Calculated properties

- a-Al2O3 slab with 7.2 surface OH per nm², inhibitor layer of (3-aminopropyl)triethoxysilane (bound by APTES + OH* → SiC9H22NO3* + H2O), simulation cell cross-section 1.11 nm²: HSE06-D3(BJ)//r2SCAN+rVV10 (remark: r2SCAN+rVV10 missed its lab check on layers' densities and losses; another form of the layer is likelier; one patch of a glass that a learned potential made; some protons have moved; the full layer is unfavourable at 200 °C and 100 Pa; the slab has a lower form) saturation uptake per unit area, until sites run out or further molecules gain over 0.8 eV less than the first 2.7 molecules per nm²
- a-SiO2 slab with 4.1 surface OH per nm², inhibitor layer of methoxytrimethylsilane (bound by SiMe3(OMe) + H* → SiC3H9* + CH4O), simulation cell cross-section 1.45 nm²: r2SCAN+rVV10 (remark: this method missed its lab check on layers' densities and losses; one patch of a glass that a learned potential made; the slab has a lower form; this layer may not form) saturation uptake per unit area, until sites run out or further molecules gain over 0.5 eV less than the first 2.8 molecules per nm²
- Cu (111), bare, inhibitor layer of trichloro(propyl)silane (bound by Si(nPr)Cl3 → SiC3H7Cl2* + Cl*), simulation cell cross-section 1.48 nm²: optB88-vdW//r2SCAN+rVV10 (remark: r2SCAN+rVV10 missed its lab check on layers' densities and losses) saturation uptake per unit area, until sites run out or further molecules gain over 0.5 eV less than the first 2.0 molecules per nm²